compound; space group; theory; average distance between P and its 3 nearest neighbours [angstrom]
RbAlP; C2/m, no. 12; HSE06; 2.449